Formula, Space group, Case, Method, Remark, Result
hexagonal TaN (tantalum nitride), "P-6m2, hexagonal", "O interstitial migration, ∥ [001], fastest axis", r²SCAN + harmonic transition-state theory, "not checked against measurements; a lower path may have been missed; most of the impurity would be trapped at vacancies, so a measured diffusivity would be lower", log₁₀ D (D in m²/s) at 100 °C -62.8; log₁₀ D (D in m²/s) at 400 °C -37.4; log₁₀ D (D in m²/s) at 800 °C -25.7; apparent activation energy of the diffusion coefficient at 400 °C 4.21 eV; log₁₀[D₀/(m² s⁻¹)] at 400 °C -5.9
cubic ScAl intermetallic, "Pm-3m, cubic", F interstitial migration, PBEsol + harmonic transition-state theory on rescaled r²SCAN geometries and vibrations, not checked against measurements, log₁₀ D (D in m²/s) at 100 °C -21.2; log₁₀ D (D in m²/s) at 400 °C -14.8; log₁₀ D (D in m²/s) at 800 °C -11.9; apparent activation energy of the diffusion coefficient at 400 °C 1.06 eV; log₁₀[D₀/(m² s⁻¹)] at 400 °C -6.9
additional H atom in a-TiN, -, "averaged over cells, tunneling neglected", PBEsol + harmonic transition-state theory on rescaled r²SCAN geometries and vibrations, not checked against measurements; for H in metallic glasses such barriers are mostly above the measured ones; a learned potential made the glass; may be off by several orders of magnitude, "log10 diffusivity (m²/s, 25 °C) -35.2; log10 diffusivity (m²/s, 100 °C) -29.3; log10 diffusivity (m²/s, 400 °C) -18.9"
cubic Mo, "Im-3m, cubic", S interstitial migration, r²SCAN+rVV10 + harmonic transition-state theory on rescaled r²SCAN geometries and vibrations, "not checked against measurements; the barrier differs much at the rougher settings that chose the path; most of the impurity would be trapped at vacancies, so a measured diffusivity would be lower", log₁₀ D (D in m²/s) at 100 °C -10.9; log₁₀ D (D in m²/s) at 400 °C -9.4; log₁₀ D (D in m²/s) at 800 °C -8.6; apparent activation energy of the diffusion coefficient at 400 °C 0.26 eV; log₁₀[D₀/(m² s⁻¹)] at 400 °C -7.4
orthorhombic TiSi₂ (titanium silicide), "Cmcm, orthorhombic", "H interstitial migration, over-barrier hopping only, D_min direction [010]", r²SCAN+rVV10 + harmonic transition-state theory on rescaled r²SCAN geometries and vibrations, "not checked against measurements; most of the impurity would be trapped at vacancies, so a measured diffusivity would be lower", log₁₀ D (D in m²/s) at 100 °C -16.1; log₁₀ D (D in m²/s) at 400 °C -11.2; log₁₀ D (D in m²/s) at 800 °C -9.0; apparent activation energy of the diffusion coefficient at 400 °C 0.80 eV; log₁₀[D₀/(m² s⁻¹)] at 400 °C -5.2
tetragonal TiAl intermetallic, "P4/mmm, tetragonal", "O interstitial migration, direction of slowest transport, nearly the same in all directions", RPBE + harmonic transition-state theory on rescaled r²SCAN geometries and vibrations, "not checked against measurements; run without spin, though r2SCAN would give the crystal moments; a lower path may have been missed; reaching this path from the most stable site may cost more", log₁₀ D (D in m²/s) at 100 °C -22.0; log₁₀ D (D in m²/s) at 400 °C -14.8; log₁₀ D (D in m²/s) at 800 °C -11.5; apparent activation energy of the diffusion coefficient at 400 °C 1.18 eV; log₁₀[D₀/(m² s⁻¹)] at 400 °C -6.0
cubic Al₃Sc intermetallic, "Pm-3m, cubic", B interstitial migration, RPBE + harmonic transition-state theory on rescaled r²SCAN geometries and vibrations, not checked against measurements, log₁₀ D (D in m²/s) at 100 °C -26.8; log₁₀ D (D in m²/s) at 400 °C -17.5; log₁₀ D (D in m²/s) at 800 °C -13.2; apparent activation energy of the diffusion coefficient at 400 °C 1.55 eV; log₁₀[D₀/(m² s⁻¹)] at 400 °C -5.9
hexagonal ZrB₂ (zirconium boride), "P6/mmm, hexagonal", "H interstitial migration, in the (001) plane, along the overall fastest direction, excluding tunneling", r²SCAN+rVV10 + harmonic transition-state theory on rescaled r²SCAN geometries and vibrations, not checked against measurements, log₁₀ D (D in m²/s) at 100 °C -13.2; log₁₀ D (D in m²/s) at 400 °C -10.3; log₁₀ D (D in m²/s) at 800 °C -8.8; apparent activation energy of the diffusion coefficient at 400 °C 0.50 eV; log₁₀[D₀/(m² s⁻¹)] at 400 °C -6.5
NiSi, Pnma, "Cl migration by the interstitial mechanism, at rest Cl takes a site of Si and pushes that atom out, in the fastest direction, along [010]", PBEsol + harmonic transition-state theory on rescaled r²SCAN geometries and vibrations, "not checked against measurements; the small cell strains the interstitial, raising its energy; the small cell strains the saddle, raising its energy; one saddle of the network is mostly a move of host atoms, with an assumed prefactor; an unconverged hop may be higher; a lower path may have been missed; most of the impurity would be trapped at vacancies, so a measured diffusivity would be lower; reaching this path from the most stable site may cost more", log₁₀ D (D in m²/s) at 100 °C -25.6; log₁₀ D (D in m²/s) at 400 °C -17.3; log₁₀ D (D in m²/s) at 800 °C -13.5; apparent activation energy of the diffusion coefficient at 400 °C 1.38 eV; log₁₀[D₀/(m² s⁻¹)] at 400 °C -7.0
hexagonal TaSi₂ (tantalum silicide), "P6₂22, hexagonal", "F interstitial migration, along the axis of easiest diffusion, little anisotropy", r²SCAN+rVV10 + harmonic transition-state theory on rescaled r²SCAN geometries and vibrations, "not checked against measurements; most of the impurity would be trapped at vacancies, so a measured diffusivity would be lower", log₁₀ D (D in m²/s) at 100 °C -14.4; log₁₀ D (D in m²/s) at 400 °C -10.9; log₁₀ D (D in m²/s) at 800 °C -9.3; apparent activation energy of the diffusion coefficient at 400 °C 0.56 eV; log₁₀[D₀/(m² s⁻¹)] at 400 °C -6.7
cubic W, "Pm-3n, cubic", "H interstitial migration, excl. tunneling effects", PBEsol + harmonic transition-state theory on rescaled r²SCAN geometries and vibrations, the same calculation in r2SCAN missed its lab check on activation energies, log₁₀ D (D in m²/s) at 100 °C -10.7; log₁₀ D (D in m²/s) at 400 °C -8.8; log₁₀ D (D in m²/s) at 800 °C -8.0; apparent activation energy of the diffusion coefficient at 400 °C 0.31 eV; log₁₀[D₀/(m² s⁻¹)] at 400 °C -6.5
cubic Ir, "Fm-3m, cubic", S interstitial migration, RPBE + harmonic transition-state theory on rescaled r²SCAN geometries and vibrations, "not checked against measurements; the small cell strains the interstitial, raising its energy; the small cell strains the saddle, raising its energy; most of the impurity would be trapped at vacancies, so a measured diffusivity would be lower", log₁₀ D (D in m²/s) at 100 °C -31.0; log₁₀ D (D in m²/s) at 400 °C -19.9; log₁₀ D (D in m²/s) at 800 °C -14.8; apparent activation energy of the diffusion coefficient at 400 °C 1.84 eV; log₁₀[D₀/(m² s⁻¹)] at 400 °C -6.2
Ti2AlC, P63/mmc, "H migration by the interstitial mechanism, no tunneling, in the slowest direction, along [001]", r²SCAN+rVV10 + harmonic transition-state theory on rescaled r²SCAN geometries and vibrations, not checked against measurements, log₁₀ D (D in m²/s) at 100 °C -32.5; log₁₀ D (D in m²/s) at 400 °C -20.2; log₁₀ D (D in m²/s) at 800 °C -14.6; apparent activation energy of the diffusion coefficient at 400 °C 2.03 eV; log₁₀[D₀/(m² s⁻¹)] at 400 °C -5.0
hexagonal Ti₂AlN (titanium aluminum nitride), "P6₃/mmc, hexagonal", "H interstitial migration, over-barrier hopping only, D_min direction [001]", RPBE + harmonic transition-state theory on rescaled r²SCAN geometries and vibrations, not checked against measurements, log₁₀ D (D in m²/s) at 100 °C -43.7; log₁₀ D (D in m²/s) at 400 °C -26.4; log₁₀ D (D in m²/s) at 800 °C -18.5; apparent activation energy of the diffusion coefficient at 400 °C 2.85 eV; log₁₀[D₀/(m² s⁻¹)] at 400 °C -5.1
an extra H atom in amorphous Ti35Al15N50, -, "mean over cells, no tunneling", r²SCAN + harmonic transition-state theory, not checked against measurements; one hop may have a higher saddle; for H in metallic glasses such barriers are mostly above the measured ones; a learned potential made the glass; may be off by several orders of magnitude, "log10 diffusivity (m²/s, 25 °C) -40.6; log10 diffusivity (m²/s, 100 °C) -33.7; log10 diffusivity (m²/s, 400 °C) -21.5"
OsAl, Pm-3m, N migration by the interstitial mechanism, PBEsol + harmonic transition-state theory on rescaled r²SCAN geometries and vibrations, not checked against measurements, log₁₀ D (D in m²/s) at 100 °C -28.9; log₁₀ D (D in m²/s) at 400 °C -18.7; log₁₀ D (D in m²/s) at 800 °C -13.9; apparent activation energy of the diffusion coefficient at 400 °C 1.70 eV; log₁₀[D₀/(m² s⁻¹)] at 400 °C -5.9
hexagonal Zr, "P6₃/mmc, hexagonal", "N interstitial migration, direction of slowest transport, nearly the same in all directions", r²SCAN + harmonic transition-state theory, this method missed its lab check on diffusivities, log₁₀ D (D in m²/s) at 100 °C -39.1; log₁₀ D (D in m²/s) at 400 °C -24.4; log₁₀ D (D in m²/s) at 800 °C -17.5; apparent activation energy of the diffusion coefficient at 400 °C 2.45 eV; log₁₀[D₀/(m² s⁻¹)] at 400 °C -6.0
tetragonal TiAl₃ intermetallic, "I4/mmm, tetragonal", "F interstitial migration, slowest direction, parallel to [001]", r²SCAN + harmonic transition-state theory, not checked against measurements, log₁₀ D (D in m²/s) at 100 °C -15.7; log₁₀ D (D in m²/s) at 400 °C -11.5; log₁₀ D (D in m²/s) at 800 °C -9.6; apparent activation energy of the diffusion coefficient at 400 °C 0.69 eV; log₁₀[D₀/(m² s⁻¹)] at 400 °C -6.4
Cu, Fm-3m, S migration by the interstitial mechanism, RPBE + harmonic transition-state theory on rescaled r²SCAN geometries and vibrations, "not checked against measurements; the small cell strains the saddle, raising its energy; most of the impurity would be trapped at vacancies, so a measured diffusivity would be lower", log₁₀ D (D in m²/s) at 100 °C -13.4; log₁₀ D (D in m²/s) at 400 °C -10.2; log₁₀ D (D in m²/s) at 800 °C -8.7; apparent activation energy of the diffusion coefficient at 400 °C 0.54 eV; log₁₀[D₀/(m² s⁻¹)] at 400 °C -6.1
additional C atom in a-WSi₂, -, "averaged over cells, tunneling neglected", r²SCAN + harmonic transition-state theory, not checked against measurements; a cell of the glass isn't fully settled; for H in metallic glasses such barriers are mostly above the measured ones; a learned potential made the glass; may be off by several orders of magnitude, "log10 diffusivity (m²/s, 25 °C) -42.1; log10 diffusivity (m²/s, 100 °C) -35.0; log10 diffusivity (m²/s, 400 °C) -22.3"
hexagonal Hf, "P6₃/mmc, hexagonal", "H interstitial migration, quantum tunneling not included, direction of highest diffusivity, approximately isotropic", r²SCAN+rVV10 + harmonic transition-state theory on rescaled r²SCAN geometries and vibrations, the same calculation in r2SCAN missed its lab check on activation energies, log₁₀ D (D in m²/s) at 100 °C -12.9; log₁₀ D (D in m²/s) at 400 °C -9.9; log₁₀ D (D in m²/s) at 800 °C -8.5; apparent activation energy of the diffusion coefficient at 400 °C 0.50 eV; log₁₀[D₀/(m² s⁻¹)] at 400 °C -6.1
TiN, Fm-3m, "I migration by the interstitial mechanism, at rest I takes a site of N and pushes that atom out", RPBE + harmonic transition-state theory on rescaled r²SCAN geometries and vibrations, "not checked against measurements; the small cell strains the interstitial, raising its energy; the small cell strains the saddle, raising its energy; a lower path may have been missed; most of the impurity would be trapped at vacancies, so a measured diffusivity would be lower", log₁₀ D (D in m²/s) at 100 °C -55.2; log₁₀ D (D in m²/s) at 400 °C -33.7; log₁₀ D (D in m²/s) at 800 °C -23.7; apparent activation energy of the diffusion coefficient at 400 °C 3.58 eV; log₁₀[D₀/(m² s⁻¹)] at 400 °C -6.8
cubic Pd, "Fm-3m, cubic", S interstitial migration, r²SCAN + harmonic transition-state theory, "not checked against measurements; run without spin, though r2SCAN would give the crystal moments; most of the impurity would be trapped at vacancies, so a measured diffusivity would be lower", log₁₀ D (D in m²/s) at 100 °C -21.0; log₁₀ D (D in m²/s) at 400 °C -14.4; log₁₀ D (D in m²/s) at 800 °C -11.3; apparent activation energy of the diffusion coefficient at 400 °C 1.10 eV; log₁₀[D₀/(m² s⁻¹)] at 400 °C -6.1